- β-Si₃N₄ (space group P6₃/m, No. 176), interstitial iridium (Irᵢ), charge 0, spin 1/2, about C1 symmetry, nucleus: Ir with 3 N at 2.23 to 2.43 Å and 1 Si at 2.34 Å, part of the defect and with the most spin: HSE06 (remark: transition-metal guests' couplings missed their lab check; the orbital term is left out, and may be large; the isotropic part lacks core polarization; in a test radical the isotropic part was over 25% off the all-electron value) anisotropic ¹⁹³Ir hyperfine constant b (A∥ = a + 2b) -14.4 MHz
- zinc blende GaAs (space group F-43m, No. 216), iridium incorporated on the gallium sublattice (Ir(Ga)), charge +1, spin 1/2, about C3v symmetry, nucleus: Ir with 4 As at 2.38 to 2.40 Å, part of the defect and with the most spin: r2SCAN on HSE06 geometries (remark: transition-metal guests' couplings missed their lab check; sensitive to the k-mesh; the orbital term is left out, and may be large; the isotropic part lacks core polarization; in a test radical the isotropic part was over 25% off the all-electron value) anisotropic ¹⁹³Ir hyperfine constant b (A∥ = a + 2b) 20.4 MHz